Simulation summary

a free-standing HfO2 slab (parent phase: polar orthorhombic Pca21, orientation: (011), cation layers: 8) (polar axis ∥ c, adsorbate-free, P+ and P− faces refer to the as-cut slab) was studied in r2SCAN+rVV10 (remark: this method missed its lab check; the film left that phase as it relaxed, and what it became depends on the search), where its percent change in the distance between cation planes 7 and 8 with respect to the bulk (counting from the positively polarized surface) equals -36.7 %.

a free-standing Hf0.5Zr0.5O2 slab (parent phase: polar orthorhombic Pca21, orientation: (101), cation layers: 8) (polarization along c, alternating Hf and Zr planes, 1 F⁻ adsorbed on the positive surface and as many O replaced by F on the negative surface per 37 Å² cell) was studied in r2SCAN+rVV10 (remark: not checked against measurements), where its percent change in the distance between cation planes 7 and 8 with respect to the bulk (counting from the positively polarized surface) equals -9.1 %.

a free-standing ZrO2 slab (parent phase: polar orthorhombic Pca21, orientation: (011), cation layers: 8) (polar c axis, 3 O adsorbed as peroxide per 38 Å² cell on each surface) was studied in r2SCAN+rVV10 (remark: not checked against measurements), where its percent change in the distance between cation planes 7 and 8 with respect to the bulk (counting from the positively polarized surface) equals -7.3 %.